Simulation summary

r2SCAN run on Hf5ZrN5 [C2/m, #12] finished: bulk modulus = 247 GPa